L12 FePt3 in Pm-3m, +0.8% biaxial strain in the (001) plane; PBEsol+DMFT (remark: not the ground state); largest lasting moment of a d shell in the paramagnet: 2.874 μB; largest instantaneous moment of a d shell: 3.021 μB
PtRh5 in No. 65; PBEsol+DMFT; largest lasting moment of a d shell in the paramagnet: 0.146 μB; largest instantaneous moment of a d shell: 1.322 μB; mass enhancement of the quasiparticles: 1.210
SnPt6Co in No. 123, biaxially strained by +1% in the (001) plane; PBEsol+DMFT; largest lasting moment of a d shell in the paramagnet: 1.798 μB; largest instantaneous moment of a d shell: 1.972 μB
double perovskite barium iron molybdenum oxide, biaxially strained by -0.8% in the (110) plane; PBEsol+DMFT; largest lasting moment of a d shell in the paramagnet: 4.735 μB; largest instantaneous moment of a d shell: 4.761 μB
Ga2Ti in No. 65, [010] axis strained uniaxially by -1.2%; PBEsol+DMFT; largest lasting moment of a d shell in the paramagnet: 0.099 μB; largest instantaneous moment of a d shell: 1.634 μB; mass enhancement of the quasiparticles: 1.141
AlMn2MoB4 in No. 47; PBEsol+DMFT; largest lasting moment of a d shell in the paramagnet: 1.097 μB; largest instantaneous moment of a d shell: 2.158 μB; mass enhancement of the quasiparticles: 2.613
InTi2N in No. 160; PBEsol+DMFT; largest lasting moment of a d shell in the paramagnet: 0.120 μB; largest instantaneous moment of a d shell: 1.565 μB; mass enhancement of the quasiparticles: 1.201
BaLaTi2S5 in P4/mmm; PBEsol+DMFT; largest lasting moment of a d shell in the paramagnet: 0.270 μB; largest instantaneous moment of a d shell: 1.570 μB; mass enhancement of the quasiparticles: 1.362
TiMgTe2 in No. 194, fixed MgZrTe2 cell; PBEsol+DMFT; largest lasting moment of a d shell in the paramagnet: 0.491 μB; largest instantaneous moment of a d shell: 1.805 μB
Na2LiNiH6 in Fm-3m, at 9 GPa; PBEsol+DMFT; largest lasting moment of a d shell in the paramagnet: 0.125 μB; largest instantaneous moment of a d shell: 0.997 μB; mass enhancement of the quasiparticles: 1.148
IrFe4 in No. 87, biaxially strained by -1.2% in the (100) plane; PBEsol+DMFT; largest lasting moment of a d shell in the paramagnet: 1.927 μB; largest instantaneous moment of a d shell: 2.416 μB
AlCoPt in No. 12; PBEsol+DMFT; largest lasting moment of a d shell in the paramagnet: 1.094 μB; largest instantaneous moment of a d shell: 1.652 μB; mass enhancement of the quasiparticles: 2.636
Mn4Fe in I4/m; PBEsol+DMFT; largest lasting moment of a d shell in the paramagnet: 1.371 μB; largest instantaneous moment of a d shell: 2.403 μB; mass enhancement of the quasiparticles: 3.080
Ni2CoGe in No. 123; PBEsol+DMFT; largest lasting moment of a d shell in the paramagnet: 0.486 μB; largest instantaneous moment of a d shell: 1.465 μB; mass enhancement of the quasiparticles: 1.715
CrLaCl2F4 in No. 139, (001) in-plane biaxial strain of +2%, no out-of-plane cell relaxation; PBEsol+DMFT; largest lasting moment of a d shell in the paramagnet: 2.961 μB; largest instantaneous moment of a d shell: 3.065 μB
FePd2Ni5 in I4/mmm; PBEsol+DMFT; largest lasting moment of a d shell in the paramagnet: 2.627 μB; largest instantaneous moment of a d shell: 2.824 μB
Ta4FeIr3 in I4/mmm, on the lattice of Hf4FeIr3; PBEsol+DMFT; largest lasting moment of a d shell in the paramagnet: 1.907 μB; largest instantaneous moment of a d shell: 2.294 μB
FeMnTi2 in No. 123, P4/mmm configuration, 33% heteroatomic pairs; PBEsol+DMFT; largest lasting moment of a d shell in the paramagnet: 0.403 μB; largest instantaneous moment of a d shell: 1.903 μB; mass enhancement of the quasiparticles: 1.398
TiZr2CN2 in No. 156, +2.4% [0001]/[1-100] shear strain; PBEsol+DMFT; largest lasting moment of a d shell in the paramagnet: 0.074 μB; largest instantaneous moment of a d shell: 1.443 μB; mass enhancement of the quasiparticles: 1.050
MoRb2OCl5 in No. 107; PBEsol+DMFT; largest lasting moment of a d shell in the paramagnet: 0.928 μB; largest instantaneous moment of a d shell: 1.736 μB
NbAl6 in C2/m, +1.6% uniaxial strain along [001], other dimensions held; PBEsol+DMFT; largest lasting moment of a d shell in the paramagnet: 0.086 μB; largest instantaneous moment of a d shell: 1.736 μB; mass enhancement of the quasiparticles: 1.038
GaRhLi2 in No. 216, biaxially strained by -1.2% in the (001) plane; PBEsol+DMFT; largest lasting moment of a d shell in the paramagnet: 0.039 μB; largest instantaneous moment of a d shell: 1.085 μB; mass enhancement of the quasiparticles: 1.054
NiCo6Fe2Lu3 in No. 166; PBEsol+DMFT; largest lasting moment of a d shell in the paramagnet: 1.700 μB; largest instantaneous moment of a d shell: 2.305 μB; mass enhancement of the quasiparticles: 2.699
PtRuTa2 in No. 65, [001] axis strained uniaxially by +1.6%; PBEsol+DMFT; largest lasting moment of a d shell in the paramagnet: 0.000 μB; largest instantaneous moment of a d shell: 1.487 μB; mass enhancement of the quasiparticles: 1.025
VSi2C3 in Cmc21; PBEsol+DMFT; largest lasting moment of a d shell in the paramagnet: 0.498 μB; largest instantaneous moment of a d shell: 1.779 μB; mass enhancement of the quasiparticles: 1.437
D03 Fe3Ge, uniaxial ε_[111] = +1.5%, ε⊥ = 0; PBEsol+DMFT; largest lasting moment of a d shell in the paramagnet: 2.360 μB; largest instantaneous moment of a d shell: 2.615 μB
MnCu3Zn4 in P4/mmm, +1.5% biaxial strain in the (100) plane; PBEsol+DMFT; largest lasting moment of a d shell in the paramagnet: 2.711 μB; largest instantaneous moment of a d shell: 3.041 μB
W7Ti in No. 123; PBEsol+DMFT; largest lasting moment of a d shell in the paramagnet: 0.000 μB; largest instantaneous moment of a d shell: 1.582 μB; mass enhancement of the quasiparticles: 1.018
AlB2-type titanium diboride in No. 191; PBEsol+DMFT; largest lasting moment of a d shell in the paramagnet: 0.046 μB; largest instantaneous moment of a d shell: 1.552 μB; mass enhancement of the quasiparticles: 1.085
Co4Cr in No. 87; PBEsol+DMFT; largest lasting moment of a d shell in the paramagnet: 0.395 μB; largest instantaneous moment of a d shell: 2.087 μB; mass enhancement of the quasiparticles: 1.685
ordered Hf0.5Ti0.5SnS4 in No. 12; PBEsol+DMFT; largest lasting moment of a d shell in the paramagnet: 0.029 μB; largest instantaneous moment of a d shell: 1.401 μB
VWTe4 in No. 35; PBEsol+DMFT; largest lasting moment of a d shell in the paramagnet: 0.514 μB; largest instantaneous moment of a d shell: 1.959 μB; mass enhancement of the quasiparticles: 1.320